First-principles data

monoclinic Cl2 Nb1 S2 in Cm | r2SCAN+rVV10 | conduction-band density of states effective mass 2.36 m0 | smallest principal value of the conduction-band effective mass tensor 0.33 m0 | m*e along the heaviest axis 39.65 m0 | vertical energy gap from the conduction band edge to the next band up 0.45 eV | valence-band DOS effective mass 12.12 m0 | hole effective mass in the lightest direction 3.22 m0